First-principles data

compound, space group, functional, average DOS within approximately ±0.4 eV of the Fermi level [states/eV per atom]
Zr5NiSb3, P63/mcm, AM05, 0.688